Po3Se2S4 [P1]
functional: rVV10
remark: doubtful
hole mass (harmonic mean over directions): 0.220 m_e

Ti4N [Cmmm]
functional: r2SCAN+rVV10
volume: 14.5 Å³ per atom